r²SCAN+rVV10 gives an isolated tungsten adatom on the (0001) surface of ruthenium subjected to 3% tensile biaxial strain a distance to the nearest Ru atom (at its lowest site) of 2.34 Å, a height above the clean surface's outermost atom (at its lowest site) of 1.63 Å, a Bader charge (at its lowest site) of 0.50 e, a magnitude of its Hirshfeld spin moment (at its lowest site) of 0.01 μB and an energy in the hcp hollow less that in the fcc hollow of -0.458 eV.